Computed values

amorphous In-Ga-Zn oxide (In:Ga:Zn = 1:3:6), Zn atom (neighbours O at 1.95, 1.97, 1.98, 2.16 and 2.34 Å; nearest metal Ga at 2.88 Å; 4.8 Å from the defect) at an O vacancy (charge +1; the missing O was bonded to 1 In, 1 Ga and 1 Zn; nearest metals Ga at 2.1 Å, In at 2.1 Å, Zn at 2.5 Å, Zn at 3.2 Å and Ga at 3.4 Å) by LAK on r²SCAN geometries (remark: a learned potential made the glass; this form is never the stable one in HSE06) => s-orbital spin population in the atom's PAW sphere 0.004 electrons, α minus β p-electron population in the atom's PAW sphere 0.002 electrons, d component of the site-projected spin magnetisation (PAW sphere) 0.000 electrons